Calculated properties

reaction Rh(C2H4)2(acac)* → Rh(CH3C(O)CHC(CH2)O)(C2H4)2* + H* on Rh(111), acac: acetylacetonate by harmonic transition-state theory on rev-vdW-DF2 (remark: this method missed its lab check on barriers; it probably has a faster way to split) → log10 of the rate constant of the forward reaction in s⁻¹ at 200 °C 9.5, log10 of the rate constant of the forward reaction in s⁻¹ at 300 °C 10.1, log10 of the rate constant of the forward reaction in s⁻¹ at 400 °C 10.5, log₁₀(k_−1/s⁻¹), reverse step, per site with θ = 1 for each reacting adsorbate, T = 300 °C 5.2, base-10 logarithm of the reactive sticking coefficient at 300 °C 0.0
elementary step CH3N(CH3)CH2C(CH2)O* → CH3N(CH3)CHC(CH2)O* + H* on the Ni-terminated (100) surface of δ-Ni2Si (axes b < a < c) by harmonic transition-state theory on r2SCAN+rVV10//rev-vdW-DF2 (remark: the same calculation in rev-vdW-DF2 missed its lab check on barriers) → log10 of the rate constant of the forward reaction in s⁻¹ at 200 °C 3.0, log10 of the rate constant of the forward reaction in s⁻¹ at 300 °C 5.1, log10 of the rate constant of the forward reaction in s⁻¹ at 400 °C 6.6, log₁₀(k_−1/s⁻¹), reverse step, per site with θ = 1 for each reacting adsorbate, T = 300 °C 7.0
reaction Mo((CH3)3CN)2(N(CH3)2)2* → Mo((CH3)3CN)2(CH3NCH2)(N(CH3)2)* + H* on Mo(110) precovered with 11.4 Si per nm², lateral cell area: 1.75 nm² by harmonic transition-state theory on RPBE//rev-vdW-DF2 (remark: the surface itself rearranges; the barrier may be too high, as the path starts above the reactants' lowest state; may be too fast, as any rise to the separated fragments isn't counted; the reactant is unbound in this method, so this means little) → log10 of the rate constant of the forward reaction in s⁻¹ at 200 °C 3.2, log10 of the rate constant of the forward reaction in s⁻¹ at 300 °C 5.0, log10 of the rate constant of the forward reaction in s⁻¹ at 400 °C 6.3
the reaction CH2C(C)C(CH2)CH2* → CH2CCH2* + CH2CC* on Al-terminated RuAl(100) by harmonic transition-state theory on r2SCAN+rVV10//rev-vdW-DF2 (remark: the same calculation in rev-vdW-DF2 missed its lab check on barriers) → log10 of the rate constant of the forward reaction in s⁻¹ at 200 °C -2.6, log10 of the rate constant of the forward reaction in s⁻¹ at 300 °C 0.3, log10 of the rate constant of the forward reaction in s⁻¹ at 400 °C 2.3, log₁₀(k_−1/s⁻¹), reverse step, per site with θ = 1 for each reacting adsorbate, T = 300 °C 5.9
loss of one H atom from adsorbed CH2CCHC to the Al/Ir-terminated IrAl(110) surface, leaving CHCCHC* and H* by harmonic transition-state theory on optB88-vdW//rev-vdW-DF2 (remark: the same calculation in rev-vdW-DF2 missed its lab check on barriers) → log10 of the rate constant of the forward reaction in s⁻¹ at 200 °C 5.5, log10 of the rate constant of the forward reaction in s⁻¹ at 300 °C 7.0, log10 of the rate constant of the forward reaction in s⁻¹ at 400 °C 8.0, log₁₀(k_−1/s⁻¹), reverse step, per site with θ = 1 for each reacting adsorbate, T = 300 °C 4.3
dissociation of adsorbed SiH3OC(CH3)(CHC(CH3)(O)) into acac* and SiH3* on Ir(111), acac: acetylacetonate by harmonic transition-state theory on r2SCAN+rVV10//rev-vdW-DF2 (remark: the same calculation in rev-vdW-DF2 missed its lab check on barriers; a lower, chelated state may have been missed; the path may rise further; the barrier may be far too high, as the path may not begin at the reactant's lowest pose; it probably has a faster way to split; only an estimate, as no saddle converged; further bonds break past the saddle) → log10 of the rate constant of the forward reaction in s⁻¹ at 200 °C 4.2, log10 of the rate constant of the forward reaction in s⁻¹ at 300 °C 5.8, log10 of the rate constant of the forward reaction in s⁻¹ at 400 °C 7.0
the reaction N2H4* + F* → NH2NH* + HF* on N/Ti-terminated TiN(100) by harmonic transition-state theory on optB88-vdW//rev-vdW-DF2 (remark: the same calculation in rev-vdW-DF2 missed its lab check on barriers; freeing the products takes more than this barrier; only an estimate, as no saddle converged; a reactant or product has no intact minimum) → log10 of the forward rate constant in site⁻¹ s⁻¹ at 200 °C and unit coverages 0.9, log10 of the forward rate constant in site⁻¹ s⁻¹ at 300 °C and unit coverages 3.1, log10 of the forward rate constant in site⁻¹ s⁻¹ at 400 °C and unit coverages 4.6
reaction Ni(cyclo[C(CHCH3)CHCHCHCH])* → Ni* + cyclo[C(CHCH3)CHCHCHCH]* on Ni/Si-terminated NiSi(111) by harmonic transition-state theory on r2SCAN+rVV10//rev-vdW-DF2 (remark: the same calculation in rev-vdW-DF2 missed its lab check on barriers; the saddle has no imaginary mode on a rigid slab; the surface itself rearranges; the saddle is mainly another motion than the bond's breaking) → log10 of the rate constant of the forward reaction in s⁻¹ at 200 °C 1.7, log10 of the rate constant of the forward reaction in s⁻¹ at 300 °C 3.5, log10 of the rate constant of the forward reaction in s⁻¹ at 400 °C 4.9, log₁₀(k_−1/s⁻¹), reverse step, per site with θ = 1 for each reacting adsorbate, T = 300 °C 8.0
elementary step Mo(NH2)(HI)* → Mo(NH2)* + HI* on the Mo/N termination of β-Mo2N(001) by harmonic transition-state theory on r2SCAN+rVV10//rev-vdW-DF2 (remark: the same calculation in rev-vdW-DF2 missed its lab check on barriers) → log10 of the rate constant of the forward reaction in s⁻¹ at 200 °C 8.7, log10 of the rate constant of the forward reaction in s⁻¹ at 300 °C 9.4, log10 of the rate constant of the forward reaction in s⁻¹ at 400 °C 9.9, log₁₀(k_−1/s⁻¹), reverse step, per site with θ = 1 for each reacting adsorbate, T = 300 °C 10.2
*CCHCHCHCH(C)O + *O → *CCHCCHCH(C)O + *OH on Ru(10-15) by harmonic transition-state theory on optB88-vdW//rev-vdW-DF2 (remark: the same calculation in rev-vdW-DF2 missed its lab check on barriers; a much lower path may exist) → log10 of the forward rate constant in site⁻¹ s⁻¹ at 200 °C and unit coverages -7.3, log10 of the forward rate constant in site⁻¹ s⁻¹ at 300 °C and unit coverages -3.8, log10 of the forward rate constant in site⁻¹ s⁻¹ at 400 °C and unit coverages -1.3, log₁₀(k_−1/s⁻¹), reverse step, per site with θ = 1 for each reacting adsorbate, T = 300 °C 3.0
splitting of adsorbed SiH2Br into adsorbed SiH2 and one bromine adatom on the silicon-terminated (210) face of TiSi (axis lengths b < c < a) by harmonic transition-state theory on RPBE//rev-vdW-DF2 → log10 of the rate constant of the forward reaction in s⁻¹ at 200 °C 12.0, log10 of the rate constant of the forward reaction in s⁻¹ at 300 °C 12.1, log10 of the rate constant of the forward reaction in s⁻¹ at 400 °C 12.2, log₁₀(k_−1/s⁻¹), reverse step, per site with θ = 1 for each reacting adsorbate, T = 300 °C 10.6
loss of one H atom from adsorbed CH2CHCHC to the Co/Si-terminated CoSi(100) surface, leaving CHCHCHC* and H* by harmonic transition-state theory on rev-vdW-DF2 (remark: this method missed its lab check on barriers) → log10 of the rate constant of the forward reaction in s⁻¹ at 200 °C 9.8, log10 of the rate constant of the forward reaction in s⁻¹ at 300 °C 10.3, log10 of the rate constant of the forward reaction in s⁻¹ at 400 °C 10.7, log₁₀(k_−1/s⁻¹), reverse step, per site with θ = 1 for each reacting adsorbate, T = 300 °C 9.0